BEEF-vdW gives a (101) slab of Ca5Ag4Zn (P4/mmm, tetragonal) (slab thickness = 7.2 Å) an average DOS within approximately ±0.2 eV of the Fermi level of 0.658 states/eV per atom.
HSE06 predicts that Cd6SSe5 (Cmmm, orthorhombic) has a computed bandgap of 0.40 eV.
r²SCAN gives ZrTa5Mo6 (Immm, orthorhombic) an average DOS within approximately ±0.4 eV of the Fermi level of 0.890 states/eV per atom.
PBEsol predicts that BaAgCrTe3 (P21/m) has a ΔEf of -0.65 eV per atom.
r²SCAN+SOC predicts that a (110) slab of SrLaAuGe (F-43m, cubic) (slab thickness = 10.6 Å) (remark: doubtful: the gap is so narrow that the bands may be crossed or inverted) has a computed direct band gap of 0.148 eV.
PBEsol gives a neutral vacant gallium site (VGa) in GaAl5P6 (R3, rhombohedral) (supercell of 48 atoms) (remark: doubtful: the moment doesn't fit the electron count, so bands are partly filled on this k-mesh) a net spin magnetisation per cell of 2.252 μB and a largest atomic spin magnetic moment of 0.258 μB.
HSE06 gives a (11-20) slab of Ba3As (R-3m, rhombohedral) (slab thickness = 4.6 Å) a workfunction of 2.14 eV.
SevenNet-l3i5 (machine-learned potential) predicts that a neutral Si vacancy (next to 2 C) in Ge3Si4C3 (Cm) (30-atom cell, from the pure elements) (remark: doubtful: a label or description may not fit the structure that was computed) has an E_form of -0.13 eV.
LDA gives the (001) surface of LaIrIn2 (Cmcm) (16.3 Å film) an average DOS within approximately ±0.2 eV of the Fermi level of 0.587 states/eV per atom.
HSE06 predicts that a substitutional mercury impurity at the indium site (HgIn) in Ag5In (R3m, rhombohedral) (substitution level 1/4) (remark: doubtful) has an average DOS within approximately ±0.4 eV of the Fermi level of 0.238 states/eV per atom.
HSE06 gives neutral antisite gold on the indium sublattice (AuIn) in CrAu6In (P4/mmm, tetragonal) (supercell of 32 atoms) (remark: not the ground state) an average DOS within approximately ±0.4 eV of the Fermi level of 0.292 states/eV per atom, a spin polarisation near the Fermi level of 1.37 %, a net spin magnetisation per cell of 17.9 μB and a largest atomic spin magnetic moment of 4.153 μB.
HSEsol+SOC predicts that a substitutional nickel impurity at the gallium site (Ni_{Ga}) in MAX-phase V2GaC (substitution level 1/8) has an average DOS within approximately ±0.4 eV of the Fermi level of 0.405 states/eV per atom.